First-principles data

r2SCAN meta-GGA predicts that S incorporated on the N sublattice (next to 4 Al) in Al$_3$Sc$_2$N$_5$ (Imm2) (substitution level 1/25) has a substitutional energy of 1.81 eV.
r2SCAN meta-GGA predicts that a neutral Y vacancy (next to 5 Co and 2 Zn) in ZnCo$_3$Y$_4$ (Pmm2) (32-atom simulation cell, with respect to the elemental phases) has an energy of formation of 3.35 eV.
DFT (PBEsol) predicts that a film, in (101) orientation, of CdO (thickness of about 10 Å, with substitution of the outermost Cd by Zn) has a nearest-neighbor distance averaged over all atoms of 2.021 angstrom, a vertical height h between the lowest and highest atoms of 8.232 angstrom and a distance from a substituted site to the nearest host atom in the film of 1.821 angstrom.
r²SCAN+D3(BJ)-ATM predicts that OsO$_2$Cl$_2$ (I4/mmm) has a V/N of 19.3 Å3/atom.
r²SCAN+D3(BJ) gives the neutral Ru self-interstitial in Zn$_8$Ru$_3$Y$_3$ (C2/m) (supercell of 28 atoms) a mean density of states in a window of roughly ±0.4 eV centred on E$_F$ of 0.547 states/eV per atom.
rVV10 gives HfWTe$_3$S (Cm) a mean density of states in a window of roughly ±0.4 eV centred on E$_F$ of 0.626 states/eV per atom, a VRH shear modulus G of 20.17 GPa, an E$_{VRH}$ of 51.43 GPa, a highest Γ-point phonon frequency of the simulation cell of 328.3 cm-1 and a ν$_{VRH}$ of 0.275.
HSE06 hybrid DFT predicts that OsAcRb$_2$O$_6$ (Fm$\bar{3}$m) has a calculated energy band gap of 0.00 eV.
BEEF-vdW gives Li2Al2SeS3 (C2) (remark: doubtful) a directionally averaged hole effective mass (harmonic mean) of 0.823 m_e.
DFT (PBEsol) predicts that ZnCd$_4$Te$_5$ (I$\bar{4}$) has a lowest zone-center optical phonon frequency (negative if imaginary) of 42.62 cm-1.
DFT (PBEsol) gives a neutral Sc vacancy (14-fold site) in Ga$_3$PdSc$_4$ (P4/mmm) (supercell of 32 atoms) a mean density of states in a window of roughly ±0.4 eV centred on E$_F$ of 0.577 states/eV per atom.
r²SCAN+rVV10 gives a (1 1 0)-oriented surface of Ir$_2$Y$_3$Mg (P4/mmm) (film thickness 9.8 Å) a work function of 3.52 eV.
r²SCAN+SOC gives W incorporated on the Sr sublattice (site 1 of 2) in Ru$_2$Sr$_3$LiO$_9$ (P$\bar{3}$) (substitution level 1/9) (remark: doubtful: it includes the strain energy of another functional's geometry) a substitutional energy of 4.64 eV.
r2SCAN meta-GGA predicts that a (0 1 0)-oriented surface of YSeO$_3$F (P2$_1$/m) (film thickness 7.0 Å) has a calculated energy band gap of 4.70 eV.
r2SCAN meta-GGA gives a neutral Pb vacancy (site 1 of 3) in Pb$_3$Mg$_2$S$_3$Se$_2$ (Cm) (30-atom simulation cell, with respect to the elemental phases) an energy of formation of 2.38 eV.
DFT-LDA gives Pb incorporated on the Ga sublattice (site 2 of 2) in Al$_3$Ga$_4$P$_7$ (Imm2) (substitution level 1/8) (remark: doubtful: it includes the strain energy of another functional's geometry) a substitutional energy of 2.11 eV.
DFT (PBEsol) gives a neutral Fe-on-Ir antisite in MgFeIr2 (P4/mmm) (32-atom cell) an average outward displacement of the defect's nearest neighbors of -0.020 angstrom and a largest displacement of a host atom of 0.056 angstrom.
HISS predicts that a sheet of Hf2VSnS8 (P2/m) (1 layer) has a calculated energy band gap of 1.37 eV.
r2SCAN meta-GGA predicts that a neutral Sc-on-Y antisite in YSc2AlN4 (R-3m) (32-atom cell) has an average outward displacement of the defect's nearest neighbors of -0.063 angstrom and a largest displacement of a host atom of 0.063 angstrom.
AM05 predicts that Ni$_3$SrO$_4$ (Pm$\bar{3}$n) (remark: doubtful: it includes the strain energy of another functional's geometry) has a formation energy per atom of -1.31 eV per atom.
DFT (PBEsol) predicts that Ba5Ca (Amm2) has a formation energy per atom of 0.02 eV per atom.
PET-OMat-S (machine-learned potential) gives Au incorporated on the Pd sublattice (next to 8 Pd and 4 Ti) in Pd$_6$TiSc (P4/mmm) (substitution level 1/24) a substitutional energy of 0.15 eV.
DFT (PBEsol) gives a (11$\bar{2}$0)-oriented surface of Ag$_2$CaSrAs$_2$ (P$\bar{3}$m1) (film thickness 4.5 Å) a calculated smallest direct gap of 0.211 eV.
HSE12s predicts that a (1 0 0)-oriented surface of CoIr$_3$ (Imm2) (film thickness 6.7 Å) (remark: doubtful) has a work function of 4.52 eV.
DFT (PBEsol) predicts that GaInS$_2$ (I4/mcm) has a V/N of 22.2 Å3/atom.
HSE06 hybrid DFT gives VNb$_3$Sr$_5$O$_{15}$ (P3m1) a calculated energy band gap of 4.18 eV.
r2SCAN meta-GGA predicts that Hg incorporated on the Cu sublattice in chalcopyrite AlCuS$_2$ (with 10% mercury) has a net magnetic moment of the simulation cell (spin only) of 1 μB and a max. atomic spin moment m$_s$ of 0.275 μB.
HSE06 hybrid DFT gives AgCoRuNb (Pmmm) (remark: doubtful: it includes the strain energy of another functional's geometry) a formation energy per atom of 0.08 eV per atom.
HSE06 hybrid DFT gives a neutral F interstitial in In3Ga3Al2Sb8 (Cm) (48-atom cell, from the pure elements) (remark: doubtful: it includes the strain energy of another functional's geometry) an energy of formation of -2.07 eV.
EAM (force field) gives NiCu$_2$Pt$_6$WMo$_2$ (Amm2) a B$_0$ of 193 GPa.
r2SCAN meta-GGA predicts that Ge$_4$Si$_9$C (Cm) has a lattice parameter a of 16.43 angstrom, a length of lattice vector b of 3.780 angstrom, a unit cell dimension c of 9.271 angstrom, a volumetric mass density of 3.452 g/cc, a nearest-neighbor distance averaged over all atoms of 2.247 angstrom and a lattice angle β of the conventional cell of 111.9 deg.
DFT-LDA predicts that a (1 1 0)-oriented surface of GaCuLaCa (F$\bar{4}$3m) (film thickness 5.1 Å) has a work function of 3.16 eV.
r2SCAN meta-GGA gives Nb incorporated on the U sublattice in Ni$_2$UGe$_2$ (I4/mmm) (substitution level 1/6) a mean density of states in a window of roughly ±0.4 eV centred on E$_F$ of 0.821 states/eV per atom, a spin polarization ratio near the Fermi energy of 4.88 %, a net magnetic moment of the simulation cell (spin only) of 2.927 μB and a max. atomic spin moment m$_s$ of 2.224 μB.